Simulation summary

When the aqueous H2O + Ta(O)(OH)2(NHTa(O)(OH)2) reaction that gives Ta(O)(OH)2(NH2) + Ta(O)(OH)3 (un-ionized molecules at 1 M in pure water, without explicit solvation) is calculated with PBE0-D3(BJ)/SMD//B3LYP-D4 (remark: checked against only a few measurements), the Gibbs free energy of reaction at 25 °C is -45.0 kJ/mol.